DFT-HSE06 run on Ag2Ga2Te3S [C2] finished: energy of mixing from AgGaS2 and AgGaTe2 in the I-42d structure = 22.02 meV/atom